Computed values

1. Si(001)(2×1)-Cl, band of the Ge-Cl stretch of Cl bonded to Ge (one mode per cell) at the reacting site before the step H(g) + Cl* → HCl(g) (at a surface Ge atom next to Si), A_cell = 2.4 nm²: r²SCAN+rVV10 harmonic vibrational wavenumber ν̃ 399 cm-1